DFT results

ligand dissociation step Ir(hfac)(CO)2(a) → Ir(CO)2(a) + hfac(a) at the (100) face of Ir, hfac: hexafluoroacetylacetonate
functional: rev-vdW-DF2
remark: this method puts whole depositions too far uphill
reaction energy with each species adsorbed separately: -0.72 eV

surface step CH3OH* + Cl* → CH3O* + HCl* on an Rh(211) slab carrying 5.6 preadsorbed Cl atoms per nm², supercell area of 1.07 nm²
functional: optB88-vdW//rev-vdW-DF2
remark: not checked against measurements
reaction energy with each species adsorbed separately: 0.84 eV

cyclo[C(CHC)CHCHCHCH]* ⟶ cyclo[C(CHC)CCHCHCH]* + H* on Ni2Al3(10-11) with Al termination
functional: RPBE//rev-vdW-DF2
remark: not checked against measurements
reaction energy with each species adsorbed separately: 0.20 eV

cyclo[CCHCH2CH2CHCHCH2CH]* + * → cyclo[CCH2CH2CHCCHCH2CH]* + H* over Pt(111)
functional: r2SCAN+rVV10//rev-vdW-DF2
remark: not checked against measurements
reaction energy with each species adsorbed separately: -0.33 eV